We ran TPSS on MnSnS2 [C2/m] and found that its largest single-site spin moment (m_max) is 4.238 μ_B.